Relaxed structures from a DFT study of these cases:
- N on O's site with added H near the interface of amorphous SiO2 on amorphous InGaZnO4 (model 2)
- N on O's site near the interface of amorphous SiO2 on amorphous InGaZnO4 (model 2)

They can include metastable forms and reference structures, such as a clean host or a free molecule. Learned potentials proposed many of the starting structures, and made any amorphous part.

A periodic cell (Ga20HIn20NO149Si35Zn20, charge +1, net moment 1 μB), relaxed in HSE06:
246
Lattice="11 0 0 0 11 0 0 0 26.7144" pbc="T T T"
In 8.398 5.747 0.038
In 0.014 9.039 0.076
O 3.567 9.027 0.142
Zn 9.081 1.172 0.22
O 6.982 1.433 0.183
O 7.298 3.919 0.49
Zn 10.771 3.548 0.601
O 6.713 6.856 0.734
Zn 5.877 0.062 0.838
O 6.837 9.428 0.873
O 9.77 10.562 0.994
Ga 2.583 10.504 1.106
Zn 2.681 7.535 1.218
O 9.767 7.86 1.327
Zn 2.282 2.521 1.647
O 3.966 6.198 1.73
O 4.27 0.033 1.779
O 9.606 2.433 1.765
O 1.472 9.177 1.799
H 4.386 3.621 1.864
O 1.093 4.042 2.063
O 9.079 5.346 2.069
O 1.69 0.834 2.197
In 8.505 9.241 2.257
Zn 10.591 0.72 2.449
Zn 10.695 6.6 2.387
In 7.959 3.461 2.536
O 3.791 3.385 2.595
In 5.734 6.682 2.595
O 1.493 6.857 2.927
In 2.832 5.29 3.254
N 6.653 2.085 3.443
O 7.472 7.658 3.441
Ga 4.581 10.283 3.47
O 8.967 10.791 3.547
O 6.757 5.099 3.637
Ga 1.649 8.603 3.633
O 3.539 8.789 3.722
In 0.05 3.591 3.802
Ga 8.48 5.994 3.822
O 6.377 10.202 3.759
Zn 4.84 2.344 4.062
O 0.156 1.626 4.225
Zn 1.903 0.795 4.324
Ga 7.425 0.637 4.432
O 9.15 4.069 4.386
O 4.438 6.303 4.409
O 10.06 6.722 4.427
O 3.867 0.643 4.502
O 0.927 10.004 4.627
O 1.616 4.576 4.951
Zn 6.891 8.677 5.121
Zn 10.099 0.083 5.171
Ga 5.721 5.153 5.307
O 4.452 3.718 5.38
Ga 3.715 7.742 5.475
O 1.782 7.775 5.539
O 8.643 1.326 5.682
O 5.042 9.024 5.967
Ga 2.747 3.615 6.136
O 6.635 6.716 6.119
O 8.313 9.564 6.105
In 0.173 6.426 6.166
O 6.168 0.978 6.294
O 2.345 1.806 6.268
In 9.014 3.248 6.397
O 6.979 4.198 6.405
In 4.328 0.062 6.547
Ga 1.105 9.487 6.479
O 0.016 10.978 6.931
O 3.963 6.696 7.034
O 9.51 5.303 7.085
Zn 7.865 0.38 7.315
O 10.897 3.054 7.338
Ga 7.698 5.773 7.326
O 2.716 9.866 7.263
Ga 0.879 1.509 7.418
Zn 6.216 2.656 7.371
O 10.857 8.33 7.439
Zn 5.564 7.747 7.501
Ga 9.024 8.832 7.597
O 2.854 4.135 7.869
O 8.082 2.29 8.146
O 1.039 6.083 8.147
O 8.19 7.378 8.332
Ga 2.952 5.978 8.364
O 4.393 0.616 8.612
Zn 10.93 4.516 8.635
O 8.364 10.113 8.796
Zn 3.326 2.529 8.892
O 5.395 3.057 9.047
O 1.64 1.492 9.085
O 7.158 5.249 9.067
O 5.417 8.748 9.059
Ga 0.641 7.827 9.247
In 3.538 9.698 9.19
O 2.542 7.73 9.529
Ga 8.598 2.693 9.848
O 4.146 5.761 9.815
Ga 8.676 6.185 9.821
Ga 5.631 4.654 9.94
O 0.487 9.578 10.047
O 9.477 4.392 10.13
Zn 9.806 10.568 10.056
O 9.962 1.505 10.178
O 10.288 7.085 10.216
In 6.994 8.955 10.342
In 5.238 1.335 10.456
Ga 0.686 1.99 10.55
O 3.675 2.643 10.867
O 1.031 3.797 10.884
O 7.348 2.148 11.117
O 3.469 10.56 11.068
Ga 3.681 7.059 11.156
O 7.848 7.128 11.184
O 6.076 10.637 11.316
O 8.693 9.731 11.538
Ga 2.721 3.898 11.705
O 5.915 4.749 11.757
In 1.549 10.104 11.755
Zn 10.566 4.667 11.931
O 5.278 7.864 11.881
O 0.918 1.094 12.122
O 2.99 5.664 12.265
In 9.627 7.947 12.26
O 2.68 8.247 12.264
In 7.598 0.397 12.464
Zn 6.91 3.386 12.692
O 10.758 6.316 12.819
In 6.669 6.414 12.79
In 4.359 9.625 12.778
Zn 1.443 7.043 13.196
O 0.292 9.05 13.302
O 6.171 1.823 13.493
O 2.588 3.413 13.47
O 10.332 3.453 13.617
O 8.073 4.721 13.553
O 8.141 7.575 13.836
O 2.432 10.454 13.799
O 8.966 0.684 13.861
In 0.942 2.104 13.91
O 5.583 10.467 14.177
In 3.454 5.072 14.298
O 5.268 6.207 14.423
Si 1.123 9.838 14.49
Si 9.168 4.079 14.59
Si 5.604 0.974 14.763
O 0.156 0.052 14.997
O 2.162 6.503 15.082
O 4.156 1.525 15.243
Si 9.516 10.957 15.156
O 8.969 9.467 15.349
O 8.305 3.002 15.439
Si 8.157 8.088 15.371
O 4.022 8.222 15.62
Si 5.291 7.221 15.723
O 1.639 2.433 15.751
O 9.858 4.994 15.757
O 6.595 8.128 15.817
O 1.429 8.903 15.76
O 6.599 1.123 16.044
Si 2.517 7.761 16.06
Si 3.163 2.392 16.153
O 3.862 3.971 16.174
O 9.182 0.761 16.504
Si 7.981 1.832 16.498
O 8.86 7.205 16.502
O 5.076 6.205 16.962
Si 9.401 5.813 17.082
Si 4.65 4.726 17.437
O 2.548 7.497 17.634
O 3.182 1.926 17.685
O 5.927 3.876 17.837
O 8.246 5.04 17.902
O 7.965 2.397 18.007
O 10.555 6.155 18.16
O 0.766 0.767 18.432
Si 7.401 3.813 18.505
O 3.659 4.809 18.678
Si 2.04 1.749 18.805
Si 2.58 7.899 19.199
O 1.425 3.166 19.273
O 9.886 9.765 19.271
O 2.993 9.435 19.454
Si 10.874 0.037 19.583
Si 10.861 6.53 19.712
O 1.136 7.508 19.778
O 2.911 1.055 19.984
O 3.655 7.031 20.014
O 7.358 3.862 20.111
Si 3.805 5.443 20.167
O 9.943 1.115 20.376
O 9.701 7.412 20.439
O 0.132 5.13 20.498
Si 2.574 10.577 20.53
Si 9.31 8.974 20.608
O 0.978 10.491 20.648
Si 1.271 3.984 20.658
O 5.255 5.236 20.77
O 2.656 4.737 21.044
O 7.721 9.038 20.972
Si 6.51 4.442 21.358
Si 9.422 0.566 21.815
O 0.995 2.867 21.794
O 9.839 9.954 21.85
O 7.804 0.518 21.939
O 3.218 10.431 21.977
O 5.92 3.23 22.246
O 7.381 5.462 22.222
Si 7.275 9.989 22.236
O 5.685 9.865 22.329
O 10.075 1.489 22.965
Si 4.425 10.591 23.007
Si 0.485 2.259 23.183
O 4.867 1.099 23.355
O 9.639 4.95 23.398
O 8.866 7.365 23.374
Si 8.285 5.849 23.495
Si 5.337 2.609 23.587
O 7.861 9.68 23.728
O 1.428 1.223 24.025
O 4.006 3.373 24.171
O 0.498 3.47 24.241
O 0.957 6 24.262
Si 8.9 8.623 24.386
O 3.942 9.921 24.387
Si 10.801 4.886 24.486
O 6.477 2.754 24.744
O 3.23 7.361 24.773
O 7.56 5.591 24.885
O 10.318 9.152 24.87
Si 2.073 6.39 25.361
O 5.606 8.283 25.444
Si 4.03 8.648 25.36
Si 1.264 1.279 25.643
Si 3.505 3.555 25.684
O 8.19 8.095 25.787
O 2.791 4.981 25.888
O 10.259 4.924 26.039
O 10.862 1.847 26.212
O 2.442 2.383 26.24
O 1.597 10.834 26.271
Si 6.406 2.884 26.351
Si 6.764 8.19 26.528
O 1.331 7.155 26.572
O 4.807 3.242 26.668

A periodic cell (Ga20HIn20NO149Si35Zn20), relaxed in HSE06:
246
Lattice="11 0 0 0 11 0 0 0 26.7144" pbc="T T T"
In 8.321 5.612 0.016
O 6.863 1.329 0.144
In 10.99 9.04 0.086
O 3.585 9.084 0.117
Zn 8.979 1.138 0.213
O 7.248 3.82 0.486
Zn 10.697 3.488 0.609
O 6.711 6.793 0.71
Zn 5.743 10.907 0.708
O 6.806 9.358 0.882
O 9.726 10.551 0.977
Ga 2.527 10.562 1.115
Zn 2.697 7.6 1.228
O 9.8 7.875 1.378
O 9.489 2.382 1.723
Zn 2.291 2.615 1.74
O 3.99 6.287 1.721
O 4.224 0.042 1.784
O 1.48 9.19 1.801
O 0.935 4.11 2.022
O 9.025 5.331 2.046
O 1.612 0.885 2.148
Zn 10.731 6.518 2.32
In 8.507 9.244 2.272
Zn 10.535 0.765 2.437
H 6.326 1.55 2.461
In 7.929 3.457 2.612
In 5.755 6.682 2.6
O 1.508 6.857 2.939
O 3.419 3.368 3.042
In 2.873 5.317 3.231
N 6.553 2.035 3.324
O 7.476 7.669 3.445
Ga 4.559 10.301 3.479
O 8.934 10.823 3.541
Ga 1.634 8.612 3.637
O 6.768 5.123 3.675
O 3.529 8.796 3.731
Ga 8.5 6.014 3.803
O 6.35 10.19 3.783
In 0.11 3.654 3.863
Zn 4.781 2.466 4.056
O 0.151 1.672 4.23
Zn 1.902 0.849 4.266
Ga 7.356 0.683 4.421
O 9.168 4.074 4.384
O 4.448 6.308 4.431
O 10.087 6.707 4.399
O 3.839 0.646 4.512
O 0.912 10.031 4.611
Zn 10.081 0.127 5.149
O 1.537 4.699 5.116
Zn 6.874 8.704 5.128
Ga 5.738 5.188 5.345
O 1.782 7.812 5.545
Ga 3.71 7.757 5.471
O 4.552 3.717 5.611
O 8.607 1.358 5.65
O 5.021 9.04 5.993
In 0.242 6.379 6.117
O 8.301 9.583 6.114
Ga 2.762 3.67 6.162
O 6.635 6.752 6.155
O 6.156 0.987 6.276
O 2.347 1.861 6.287
In 9.011 3.26 6.393
O 7.045 4.243 6.412
In 4.299 0.094 6.529
Ga 1.089 9.514 6.462
O 10.997 0.008 6.916
O 3.942 6.714 7.044
O 9.544 5.332 7.093
Zn 7.843 0.4 7.291
Zn 6.159 2.712 7.291
Ga 7.735 5.811 7.331
O 2.687 9.912 7.274
Ga 0.881 1.526 7.411
O 10.857 3.043 7.384
O 10.864 8.357 7.442
Zn 5.543 7.764 7.51
Ga 9.042 8.854 7.586
O 2.799 4.154 7.921
O 8.048 2.294 8.137
O 1.039 6.125 8.174
Ga 2.946 5.992 8.38
O 8.212 7.41 8.354
O 4.396 0.637 8.607
Zn 10.924 4.553 8.605
O 8.363 10.134 8.793
Zn 3.316 2.535 8.889
O 5.397 3.091 9.019
O 1.632 1.488 9.091
O 7.173 5.277 9.072
O 5.41 8.756 9.077
Ga 0.637 7.839 9.23
In 3.536 9.722 9.179
O 2.547 7.758 9.552
Ga 8.596 2.715 9.817
O 4.155 5.785 9.821
Ga 8.688 6.206 9.829
Ga 5.638 4.677 9.925
O 0.48 9.59 10.046
Zn 9.814 10.59 10.034
O 9.481 4.408 10.135
O 9.945 1.523 10.197
O 10.3 7.1 10.242
In 7.026 8.988 10.3
In 5.279 1.369 10.411
Ga 0.676 2.001 10.545
O 3.698 2.649 10.865
O 1.036 3.795 10.913
O 7.349 2.172 11.107
O 3.461 10.564 11.066
Ga 3.673 7.083 11.151
O 7.848 7.157 11.185
O 6.085 10.659 11.296
O 8.705 9.753 11.532
Ga 2.735 3.899 11.697
In 1.546 10.108 11.747
O 5.918 4.766 11.752
Zn 10.566 4.68 11.922
O 5.264 7.872 11.898
O 0.909 1.097 12.118
O 2.983 5.672 12.256
In 9.631 7.962 12.253
O 2.671 8.257 12.282
In 7.615 0.418 12.436
Zn 6.908 3.402 12.681
O 10.744 6.319 12.841
In 6.663 6.437 12.775
In 4.364 9.645 12.755
Zn 1.436 7.04 13.18
O 0.282 9.065 13.3
O 6.188 1.833 13.493
O 2.612 3.413 13.469
O 10.332 3.451 13.62
O 8.069 4.724 13.566
O 8.139 7.583 13.838
O 2.424 10.475 13.801
O 8.943 0.667 13.879
In 0.954 2.112 13.895
O 5.571 10.476 14.174
In 3.463 5.087 14.277
O 5.274 6.216 14.426
Si 1.119 9.849 14.483
Si 9.168 4.076 14.591
Si 5.607 0.982 14.752
O 0.151 0.056 15.005
O 2.162 6.501 15.074
O 4.163 1.542 15.234
Si 9.515 10.946 15.165
O 8.312 2.997 15.449
Si 8.153 8.085 15.373
O 8.991 9.448 15.377
O 4.017 8.226 15.625
O 1.64 2.441 15.741
Si 5.291 7.232 15.721
O 9.858 4.987 15.765
O 6.588 8.149 15.814
O 1.425 8.905 15.75
O 6.594 1.12 16.042
Si 2.51 7.76 16.047
Si 3.165 2.406 16.138
O 3.863 3.985 16.163
O 9.175 0.748 16.516
Si 7.978 1.822 16.496
O 8.82 7.18 16.511
O 5.085 6.216 16.964
Si 9.395 5.801 17.088
Si 4.653 4.735 17.426
O 2.531 7.486 17.621
O 3.183 1.939 17.672
O 5.929 3.881 17.82
O 8.263 5.016 17.932
O 7.951 2.378 18.01
O 10.555 6.163 18.153
O 0.767 0.774 18.413
Si 7.393 3.795 18.509
O 3.66 4.811 18.667
Si 2.041 1.754 18.789
Si 2.574 7.899 19.181
O 1.427 3.168 19.266
O 9.886 9.766 19.252
O 2.985 9.437 19.419
Si 10.871 0.041 19.56
Si 10.86 6.531 19.706
O 1.136 7.508 19.775
O 2.913 1.052 19.965
O 3.653 7.038 19.996
O 7.324 3.822 20.113
Si 3.803 5.45 20.154
O 9.939 1.119 20.35
O 9.702 7.418 20.429
O 0.131 5.128 20.488
Si 2.571 10.573 20.505
Si 9.312 8.98 20.594
O 0.976 10.493 20.623
Si 1.271 3.983 20.654
O 5.255 5.251 20.752
O 2.655 4.745 21.031
O 7.724 9.042 20.956
Si 6.49 4.436 21.357
Si 9.419 0.576 21.794
O 1.001 2.863 21.785
O 9.842 9.965 21.829
O 7.803 0.52 21.916
O 3.215 10.404 21.946
O 7.39 5.457 22.186
Si 7.279 9.991 22.224
O 5.869 3.255 22.258
O 5.688 9.871 22.299
O 10.063 1.509 22.936
Si 4.421 10.583 22.979
Si 0.479 2.263 23.179
O 4.831 1.101 23.31
O 9.635 4.959 23.387
O 8.842 7.367 23.354
Si 8.275 5.847 23.474
Si 5.281 2.611 23.593
O 7.864 9.683 23.713
O 1.396 1.217 24.026
O 3.939 3.351 24.174
O 0.495 3.481 24.223
O 0.933 6.01 24.296
Si 8.892 8.614 24.384
O 3.956 9.899 24.353
Si 10.783 4.885 24.493
O 6.423 2.731 24.744
O 7.521 5.577 24.843
O 3.212 7.357 24.785
O 10.313 9.133 24.861
Si 2.06 6.386 25.391
O 5.602 8.255 25.436
Si 4.029 8.641 25.351
Si 1.199 1.277 25.649
Si 3.449 3.526 25.701
O 8.186 8.082 25.776
O 2.774 4.976 25.9
O 10.213 4.891 26.029
O 10.771 1.822 26.164
O 2.352 2.391 26.248
O 1.548 10.826 26.261
Si 6.319 2.808 26.361
Si 6.763 8.133 26.522
O 1.332 7.163 26.6
O 4.734 3.162 26.658

A periodic cell (Ga20HIn20NO149Si35Zn20, charge +2), relaxed in HSE06:
246
Lattice="11 0 0 0 11 0 0 0 26.7144" pbc="T T T"
O 7.001 1.458 0.06
In 8.358 5.721 0.1
O 3.429 8.959 0.094
In 10.925 8.999 0.068
Zn 9.018 1.172 0.208
O 7.191 3.917 0.548
Zn 10.733 3.556 0.612
Zn 5.904 0.143 0.84
O 6.691 6.843 0.786
O 6.696 9.391 0.966
Ga 2.477 10.458 0.976
O 9.699 10.586 1.112
Zn 2.617 7.471 1.172
O 9.687 7.854 1.348
O 4.111 0.128 1.495
Zn 2.321 2.488 1.607
O 3.915 6.162 1.739
O 9.555 2.434 1.797
O 1.381 9.176 1.77
H 4.364 3.669 1.864
O 1.088 3.995 2.071
O 9.07 5.294 2.099
O 1.695 0.818 2.187
Zn 10.703 0.752 2.333
In 8.437 9.25 2.266
Zn 10.646 6.643 2.445
In 7.822 3.317 2.545
O 3.787 3.39 2.594
In 5.682 6.669 2.609
O 6.22 0.374 2.885
O 1.48 6.881 2.914
Ga 4.429 10.557 3.211
In 2.769 5.277 3.259
N 6.52 1.737 3.444
O 7.402 7.664 3.488
O 6.706 5.017 3.629
Ga 1.701 8.639 3.586
O 3.613 8.941 3.623
In 10.942 3.54 3.731
Ga 8.457 5.874 3.828
O 8.632 10.604 3.822
O 0.068 1.558 4.14
Zn 4.821 2.424 4.099
Zn 1.859 0.834 4.385
O 9.053 3.971 4.395
O 4.437 6.332 4.401
O 10.019 6.658 4.438
O 3.873 0.692 4.529
O 0.937 9.999 4.614
Ga 7.514 0.798 4.755
O 1.507 4.603 4.966
Zn 10.12 10.965 5.137
Ga 5.697 5.149 5.338
Zn 7.123 8.491 5.259
O 4.379 3.775 5.373
Ga 3.787 7.799 5.437
O 1.857 7.788 5.479
O 5.218 9.028 5.83
O 8.864 1.358 5.856
Ga 2.668 3.647 6.137
O 6.662 6.673 6.147
O 2.24 1.854 6.186
In 0.223 6.369 6.155
O 8.397 9.518 6.229
O 6.343 0.884 6.302
O 6.958 4.161 6.423
In 9.112 3.302 6.508
Ga 1.175 9.46 6.464
In 4.473 10.969 6.502
O 0.083 10.938 6.927
O 9.519 5.323 7.039
O 4.017 6.757 7.012
O 2.837 9.8 7.185
Ga 0.88 1.492 7.439
Zn 6.308 2.623 7.444
Ga 7.723 5.738 7.355
O 10.949 8.294 7.444
Zn 8.104 0.381 7.483
O 10.961 3.08 7.491
Zn 5.615 7.762 7.512
Ga 9.127 8.775 7.703
O 2.898 4.148 7.864
O 8.133 2.292 8.221
O 1.111 6.072 8.158
Ga 3.026 6.007 8.347
O 8.212 7.34 8.365
O 4.459 0.628 8.53
Zn 3.384 2.525 8.86
Zn 0.211 4.454 8.871
O 8.477 10.066 8.888
O 5.489 8.823 9.019
O 1.723 1.443 9.068
O 5.429 3.035 9.076
O 7.23 5.186 9.088
In 3.58 9.723 9.168
Ga 0.712 7.82 9.26
O 2.616 7.745 9.52
O 4.234 5.786 9.782
Ga 8.743 6.153 9.842
Ga 8.666 2.693 9.928
Ga 5.686 4.64 9.959
O 0.561 9.577 10.061
O 10.036 1.491 10.181
O 9.531 4.386 10.204
O 10.338 7.095 10.205
Zn 9.866 10.547 10.185
In 7.018 8.918 10.396
In 5.248 1.315 10.472
Ga 0.772 1.957 10.534
O 3.675 2.627 10.849
O 1.073 3.81 10.786
O 3.531 10.588 11.043
Ga 3.752 7.065 11.145
O 7.393 2.132 11.156
O 7.907 7.093 11.202
O 6.111 10.635 11.322
O 8.713 9.709 11.607
Ga 2.76 3.917 11.678
O 5.939 4.739 11.773
O 5.36 7.88 11.843
In 1.62 10.105 11.766
Zn 10.591 4.643 11.975
O 0.982 1.101 12.12
O 3.046 5.674 12.233
In 9.672 7.929 12.293
O 2.767 8.261 12.259
In 7.594 0.378 12.528
Zn 6.945 3.378 12.71
O 10.839 6.313 12.804
In 6.721 6.393 12.81
In 4.418 9.631 12.775
Zn 1.506 7.069 13.203
O 0.357 9.041 13.299
O 2.576 3.442 13.435
O 6.171 1.84 13.513
O 10.362 3.451 13.628
O 8.109 4.716 13.558
O 2.478 10.459 13.798
O 9.004 0.704 13.87
In 0.969 2.098 13.919
O 8.191 7.554 13.852
O 5.648 10.479 14.167
In 3.478 5.069 14.297
O 5.284 6.226 14.405
Si 1.167 9.845 14.494
Si 9.195 4.077 14.609
Si 5.626 0.981 14.786
O 0.191 0.059 14.987
O 2.205 6.517 15.079
Si 9.549 10.966 15.165
O 4.168 1.499 15.265
O 9.006 9.47 15.334
Si 8.191 8.091 15.38
O 8.333 2.998 15.45
O 4.056 8.235 15.628
O 1.672 2.458 15.743
Si 5.321 7.228 15.718
O 9.876 5.004 15.764
O 6.623 8.137 15.8
O 1.465 8.914 15.765
O 6.624 1.128 16.059
Si 2.553 7.771 16.072
Si 3.188 2.392 16.17
O 3.907 3.961 16.162
O 9.209 0.761 16.516
Si 8.007 1.835 16.52
O 8.881 7.216 16.521
O 5.115 6.198 16.945
Si 9.414 5.817 17.095
Si 4.668 4.731 17.44
O 2.573 7.515 17.644
O 3.18 1.939 17.701
O 5.928 3.88 17.887
O 8.249 5.043 17.9
O 7.98 2.407 18.023
O 10.567 6.152 18.17
O 0.755 0.772 18.417
Si 7.414 3.822 18.531
O 3.632 4.841 18.642
Si 2.019 1.76 18.806
Si 2.578 7.917 19.213
O 9.864 9.765 19.248
O 1.394 3.176 19.264
O 2.99 9.451 19.479
Si 10.85 0.04 19.559
Si 10.858 6.547 19.72
O 1.125 7.535 19.773
O 2.879 1.073 19.996
O 3.637 7.035 20.033
O 7.393 3.884 20.14
Si 3.79 5.445 20.145
O 9.908 1.119 20.338
O 9.686 7.419 20.437
O 0.131 5.153 20.514
Si 2.541 10.595 20.541
Si 9.28 8.979 20.584
O 0.944 10.499 20.636
Si 1.256 3.993 20.651
O 5.254 5.227 20.705
O 7.687 9.028 20.939
O 2.658 4.721 21.028
Si 6.475 4.432 21.355
Si 9.364 0.574 21.769
O 0.959 2.885 21.79
O 9.791 9.967 21.827
O 7.745 0.517 21.879
O 3.16 10.471 22.002
O 5.84 3.2 22.189
Si 7.22 9.989 22.186
O 7.265 5.45 22.3
O 5.628 9.861 22.271
O 9.996 1.508 22.922
Si 4.396 10.582 23.002
Si 0.409 2.262 23.152
O 4.872 1.071 23.403
O 9.533 4.937 23.428
O 8.778 7.364 23.425
Si 8.193 5.851 23.549
Si 5.287 2.607 23.556
O 7.784 9.697 23.693
O 1.335 1.215 23.999
O 3.932 3.344 24.128
O 0.4 3.444 24.246
O 0.873 5.971 24.239
Si 8.798 8.652 24.398
O 3.923 9.876 24.371
Si 10.715 4.866 24.488
O 6.432 2.854 24.695
O 3.155 7.317 24.73
O 10.216 9.192 24.887
O 7.5 5.617 24.964
Si 1.997 6.354 25.328
Si 3.958 8.595 25.331
O 5.519 8.209 25.496
Si 1.169 1.275 25.609
Si 3.44 3.522 25.642
O 8.099 8.188 25.825
O 2.718 4.946 25.861
O 10.201 4.91 26.055
O 10.789 1.841 26.243
O 2.373 2.351 26.209
O 1.441 10.806 26.214
Si 6.358 2.909 26.303
O 1.25 7.113 26.546
O 4.745 3.208 26.625
Si 6.681 8.178 26.576

A periodic cell (Ga20HIn20NO149Si35Zn20, charge +3, net moment 1 μB), relaxed in HSE06:
246
Lattice="11 0 0 0 11 0 0 0 26.7144" pbc="T T T"
O 7.021 1.471 0.068
In 8.365 5.731 0.094
O 3.434 8.951 0.091
In 10.929 8.998 0.062
Zn 9.029 1.179 0.205
O 7.201 3.925 0.545
Zn 10.76 3.567 0.595
Zn 5.918 0.145 0.82
O 6.694 6.843 0.794
O 6.695 9.39 0.967
Ga 2.494 10.45 0.96
O 9.697 10.596 1.125
Zn 2.618 7.466 1.161
O 9.691 7.86 1.35
O 4.125 0.123 1.48
Zn 2.355 2.486 1.592
O 9.593 2.46 1.82
O 3.913 6.167 1.751
O 1.387 9.181 1.765
H 4.385 3.677 1.882
O 1.118 3.997 2.068
O 9.075 5.301 2.107
O 1.723 0.819 2.186
Zn 10.742 0.752 2.301
In 8.433 9.249 2.259
In 7.83 3.325 2.532
Zn 10.642 6.653 2.452
O 3.804 3.394 2.608
In 5.686 6.659 2.614
O 6.23 0.383 2.87
O 1.474 6.887 2.927
In 2.752 5.271 3.243
Ga 4.44 10.556 3.194
N 6.535 1.744 3.431
O 7.401 7.656 3.5
O 6.714 5.015 3.647
Ga 1.702 8.646 3.572
O 3.613 8.944 3.635
In 10.924 3.516 3.685
Ga 8.462 5.879 3.833
O 8.604 10.54 3.869
O 0.077 1.542 4.133
Zn 4.84 2.432 4.099
Zn 1.873 0.826 4.36
O 9.064 3.973 4.401
O 4.451 6.317 4.417
O 3.883 0.696 4.51
O 10.012 6.675 4.459
O 0.948 9.993 4.619
Ga 7.513 0.793 4.739
O 1.512 4.596 4.971
Zn 10.134 10.97 5.115
Zn 7.137 8.499 5.257
O 4.421 3.75 5.424
Ga 5.72 5.154 5.359
Ga 3.787 7.793 5.422
O 1.851 7.78 5.502
O 8.863 1.341 5.847
O 5.215 9.021 5.835
Ga 2.681 3.633 6.121
In 0.241 6.351 6.142
O 2.256 1.837 6.188
O 6.695 6.689 6.201
O 6.336 0.884 6.287
O 8.367 9.509 6.299
O 6.992 4.179 6.444
In 9.115 3.283 6.491
Ga 1.185 9.444 6.467
In 4.464 10.976 6.473
O 0.073 10.911 6.928
O 4.008 6.751 7.013
O 9.566 5.289 7.06
O 2.84 9.818 7.19
Ga 0.888 1.46 7.422
Zn 6.298 2.623 7.409
Ga 7.776 5.746 7.383
Zn 8.072 0.347 7.458
O 10.946 3.028 7.508
Zn 5.599 7.767 7.495
O 10.981 8.295 7.513
Ga 9.169 8.791 7.735
O 2.851 4.136 7.861
O 8.113 2.263 8.21
O 1.109 6.083 8.21
Ga 3.023 5.987 8.335
O 8.387 7.299 8.441
O 4.482 0.634 8.518
Zn 3.378 2.515 8.836
Zn 0.228 4.426 8.822
O 8.46 10.059 8.925
O 5.423 3.053 9.047
O 5.496 8.795 9.027
O 1.731 1.397 9.06
O 7.22 5.231 9.113
In 3.607 9.741 9.153
Ga 0.741 7.802 9.302
O 2.635 7.781 9.537
O 4.205 5.771 9.786
Ga 8.633 2.669 9.906
Ga 5.675 4.646 9.942
Ga 8.749 6.124 9.915
O 0.477 9.524 10.147
O 10.028 1.51 10.201
O 9.498 4.362 10.214
Zn 9.837 10.587 10.206
In 5.253 1.341 10.444
O 10.449 6.997 10.404
In 7.022 8.949 10.388
Ga 0.783 1.944 10.508
O 3.671 2.65 10.829
O 1.066 3.797 10.763
O 3.524 10.616 11.026
O 7.358 2.136 11.148
Ga 3.767 7.082 11.122
O 7.947 7.138 11.237
O 6.085 10.647 11.322
O 8.675 9.771 11.644
Ga 2.756 3.945 11.651
O 5.931 4.763 11.759
O 5.379 7.884 11.839
In 1.632 10.117 11.757
Zn 10.538 4.475 11.937
O 0.966 1.098 12.108
O 3.012 5.709 12.229
O 2.8 8.299 12.24
In 9.62 8.052 12.354
O 10.888 6.311 12.529
In 7.533 0.41 12.566
Zn 6.923 3.396 12.693
In 4.444 9.662 12.742
In 6.718 6.401 12.809
Zn 1.578 7.1 13.17
O 0.364 8.939 13.334
O 2.564 3.456 13.407
O 6.139 1.886 13.53
O 8.13 4.709 13.519
O 10.39 3.49 13.647
O 2.437 10.457 13.783
O 8.989 0.755 13.861
In 0.992 2.08 13.906
O 8.247 7.488 13.889
O 5.661 10.514 14.151
In 3.468 5.057 14.303
O 5.275 6.209 14.392
Si 1.149 9.827 14.504
Si 9.186 4.091 14.613
Si 5.609 1.011 14.798
O 0.159 0.041 14.951
O 2.165 6.531 15.036
Si 9.519 10.99 15.147
O 4.14 1.494 15.27
O 8.956 9.495 15.267
Si 8.187 8.097 15.399
O 8.345 3.013 15.46
O 4.038 8.213 15.608
O 1.657 2.467 15.73
O 9.843 5.08 15.728
Si 5.306 7.212 15.709
O 6.609 8.126 15.76
O 1.462 8.925 15.787
O 6.613 1.159 16.063
Si 2.536 7.764 16.071
Si 3.167 2.393 16.182
O 3.888 3.961 16.163
O 9.192 0.761 16.511
Si 8.003 1.85 16.532
O 8.887 7.278 16.57
O 5.107 6.188 16.935
Si 9.397 5.848 17.104
Si 4.659 4.725 17.448
O 2.565 7.485 17.634
O 3.155 1.938 17.706
O 5.921 3.869 17.877
O 8.219 5.06 17.866
O 7.99 2.425 18.029
O 10.558 6.136 18.175
O 0.738 0.769 18.421
Si 7.406 3.838 18.532
O 3.627 4.834 18.647
Si 2.001 1.753 18.821
Si 2.57 7.908 19.207
O 9.849 9.761 19.25
O 1.384 3.174 19.272
O 2.979 9.443 19.459
Si 10.839 0.03 19.567
Si 10.849 6.541 19.728
O 1.116 7.528 19.762
O 2.869 1.061 19.999
O 3.631 7.031 20.025
O 7.395 3.913 20.134
Si 3.782 5.442 20.153
O 9.904 1.114 20.348
O 9.677 7.414 20.437
O 0.122 5.149 20.521
Si 2.534 10.579 20.538
Si 9.27 8.974 20.59
O 0.938 10.48 20.632
Si 1.247 3.991 20.66
O 5.246 5.226 20.711
O 7.678 9.021 20.945
O 2.648 4.72 21.033
Si 6.475 4.443 21.36
Si 9.357 0.568 21.778
O 0.951 2.882 21.796
O 9.785 9.96 21.831
O 7.74 0.511 21.885
O 3.154 10.45 21.997
O 5.854 3.201 22.187
Si 7.212 9.984 22.19
O 7.263 5.464 22.3
O 5.621 9.856 22.271
O 9.991 1.5 22.933
Si 4.389 10.58 22.998
Si 0.402 2.258 23.158
O 4.86 1.073 23.388
O 9.53 4.936 23.426
O 8.788 7.365 23.433
Si 5.291 2.605 23.549
Si 8.193 5.856 23.55
O 7.773 9.692 23.699
O 1.336 1.214 24
O 3.942 3.351 24.125
O 0.876 5.967 24.233
O 0.391 3.439 24.254
Si 8.796 8.655 24.401
O 3.925 9.881 24.375
Si 10.714 4.867 24.483
O 6.436 2.842 24.693
O 3.156 7.317 24.723
O 10.208 9.21 24.893
O 7.499 5.618 24.964
Si 1.999 6.353 25.32
Si 3.962 8.593 25.323
O 5.522 8.204 25.495
Si 1.178 1.276 25.609
Si 3.45 3.528 25.637
O 8.102 8.181 25.831
O 2.722 4.947 25.862
O 10.206 4.919 26.054
O 2.385 2.351 26.207
O 1.443 10.806 26.215
O 10.802 1.841 26.259
Si 6.366 2.916 26.298
O 1.25 7.113 26.541
O 4.754 3.213 26.626
Si 6.68 8.175 26.577
